In-doped wurtzite Ga0.75Sc0.25N with In on 4.17% of cation sites (no applied stress, one SQS realization with cell contents Ga34Sc12In2N48) was studied in r²SCAN+rVV10 (remark: not checked against measurements), where its unit-cell dimension a equals 3.281 Å and its c-axis length equals 5.217 Å. Within RPBE on r²SCAN geometries, Li impurity in cubic metallic rhodium [Fm-3m] (remark: the same calculation in r2SCAN missed its lab check on differences between solutes) is found to have an activation energy for vacancy-mediated diffusion at equilibrium, referenced to the most stable site of 3.24 eV. the gas-phase reaction La(NMe2)3 + NH3 → La(NH2)(NMe2)2 + HNMe2 was studied in ωB97M(2)//PBE0-D3(BJ) (remark: not checked against measurements; the saddle lies below the separated products; the reactants first form a complex; the barrier from the reactants' complex may be much higher), where its single-step enthalpy of the transition state relative to separated reactants at 298 K equals -35.1 kJ/mol. the reaction MoCp(CO)2(NO)(g) + 5/2 CH3OH(g) → Mo(s) + CpH(g) + 9/2 HCHO(g) + NO(g) was studied in CCSD(T) with measured sublimation enthalpies, where its reaction enthalpy at 298 K equals 4.65 eV. Within ωB97X-D3(BJ), gaseous Si(O)H(OH)⁺ (doublet, cation of: hydrido(hydroxo)oxosilicon) is found to have a Si Hirshfeld charge of 0.92 e, a Hirshfeld partial charge on the terminal oxygen bound to the central silicon of -0.04 e, a Hirshfeld partial charge on the terminal hydrogen bound to the central silicon of 0.06 e, a sum of Hirshfeld atomic charges over the OH ligand of 0.06 e, an integrated spin density on the Si atom (Hirshfeld partitioning) of 0.06 and an integrated spin density on the monoatomic O ligand of the central Si (Hirshfeld partitioning) of 0.90. A S-for-O substitution in ferroelectric lithium metatantalate (chemical potentials referenced to the elemental phases) was studied in HSE06 (remark: not checked against measurements), where its formation energy for EF in the middle of the band gap equals 4.51 eV, its most stable charge state with the Fermi level at midgap equals 0.00 e, its formation energy at the VBM for charge state +4 equals -5.58 eV, its formation energy at the VBM for charge state +2 equals -0.89 eV and its formation energy at the VBM for charge state 0 equals 4.51 eV. Within PW6B95-D3(BJ)//ωB97X-D3(BJ), the protolytic elimination of H2 from SiH2Cl2 + HCOOH to form SiHCl2OCHO in the gas phase is found to have a molar reaction enthalpy ΔrH at T = 298 K of -77.9 kJ/mol. the ionizing electron–Cr(CO)2 collision producing Cr(CO) + CO⁺ + 2e in the gas phase was studied in PBE0-D3(BJ)//ωB97X-D3(BJ) (remark: not checked against measurements), where its thermochemical threshold at 0 K equals 14.71 eV. An O atom (bonded to 1 Ga and 2 Zn at 1.82 to 2.06 Å) in a-In–Ga–Zn–O with cation ratio In:Ga:Zn = 1:3:2 (pristine, quenched model 1) was studied in r²SCAN with semicore states (remark: such values missed their lab check; a learned potential made the glass), where its ¹⁷O C_Q equals 5.63 MHz. A Fe-for-Si substitution in β-trisilicon tetranitride (orientation-averaged, defect charge -2, spin moment 4 μB, concentration 1·10²⁰ cm⁻³, neglecting scattering by free electrons and holes) was studied in HSE06 (partly with r²SCAN force constants) + T-matrix and Boltzmann transport (remark: the same calculation in r2SCAN missed its lab check on dopants that give free carriers; the defect's scattering is probably a little low; leaves out scattering by the defect's spin or reorientation; may not be converged in the phonon mesh; this method makes the pure crystal's conductivity far too high), where its thermal conductivity (lattice part, 200 K) equals 101 W/mK, its thermal conductivity (lattice part, 400 K) equals 57.3 W/mK and its thermal conductivity (lattice part, 600 K) equals 42.2 W/mK. atomic O adsorbed on Ru(0001) precovered with 1.9 acac per nm² (1.59 nm² cell, acac: acetylacetonate) was studied in rev-vdW-DF2 (remark: this method missed its lab check on clean surfaces; the clean surface's cell may differ in width), where its change in adsorbate binding energy from the clean surface (positive = weakened, negative = strengthened) equals 0.24 eV. Mg-doped wurtzite ZnO with Mg on 33.3% of cation sites (film orientation (0001), biaxial strain -1%, one Zn32Mg16O48 SQS, switching path: uniform, via layered hexagonal) was studied in HSE06 on r²SCAN+rVV10 geometries, where its calculated energy band gap (at the transition state) equals 3.7 eV. SiMe3(OMe) adsorbed on bare Ge(100), with buckled dimers (p(2×2)) (coverage 0.78 per nm², intact) was studied in r²SCAN+rVV10 (remark: this method missed its lab check), where its E_slab+ads − E_slab − E_ads,free equals -1.03 eV. WF6 adsorbed on a full inhibitor layer of bis(dimethylamino)dimethylsilane (bound by SiMe2(NMe2)2 + H* → SiC4H12N* + C2H7N; 2.1 per nm²) on a-SiO2 with a surface OH coverage of 4.1 per nm² (A = 1.45 nm², P = 10 Pa) was studied in transition-state theory on r²SCAN+rVV10 (remark: not checked against measurements; one patch of a glass that a learned potential made; the slab has a lower form; with estimated vibrations), where its log10 of the fractional coverage of physisorbed or chemisorbed intact molecules in equilibrium with the gas at 400 °C, not counting reactions equals -9.2. a neutral Li atom interacting with a neutral Cd atom in vacuum (state: lowest found, energy reference: free atoms) was studied in scalar-relativistic r²SCAN (remark: not checked against measurements), where its energy relative to the separated atoms at R = 1.4 Å equals 7.408 eV, its energy relative to the separated atoms at R = 1.5 Å equals 5.362 eV, its energy relative to the separated atoms at R = 1.6 Å equals 3.909 eV, its energy relative to the separated atoms at R = 1.8 Å equals 2.108 eV, its energy relative to the separated atoms at R = 2 Å equals 1.010 eV and its energy relative to the separated atoms at R = 2.2 Å equals 0.353 eV. Within r²SCAN+rVV10, P21/c HfO2 co-doped with 12.5% Y and 6.25% Ce on the cation sublattice, charge-compensated by vacancies on 3.12% of O sites (no applied stress, one SQS realization with cell contents Hf26Y4Ce2O62) is found to have a mass per unit volume of 9.137 g/cm³ and an effective polar optical phonon frequency of 325 cm⁻¹.